(100) Pt₃Si surface (Pnma, no. 62), 11.0 Å thick by r2SCAN+rVV10 => work function φ 5.12 eV
Y2ZrN3 (I4/mmm), neutral O interstitial, 30-atom cell by DFT (PBEsol) => density of states within about 0.4 eV of the Fermi energy 0.140 states/eV per atom
(110) Zn₃CrZr₄ surface (P4/mmm, no. 123), 9.3 Å thick by HISS => calculated E_gap 0.00 eV
Tl5BiSe4 (C2/m) by optB88-vdW => calculated lowest direct bandgap 0.536 eV
(100) SnY₅Se₄ surface (I4/m, no. 87), 13.7 Å thick by HISS (remark: doubtful) => density of states within about 0.2 eV of the Fermi energy 0.365 states/eV per atom
(110) CoRuMgGe surface (F-43m, no. 216), 14.6 Å thick by r2SCAN+rVV10 => work function φ 4.31 eV
Sc₃As₂S (P-3m1, no. 164) by DFT (PBEsol) => calculated E_gap 0.00 eV
PtFeMnTi (F-43m, no. 216), neutral Fe vacancy, calculated in a cell of 32 atoms by PBEsol+DMFT => max. long-lived d moment (PM state) 3.633 μ_B, largest instantaneous d-shell magnetic moment 3.772 μ_B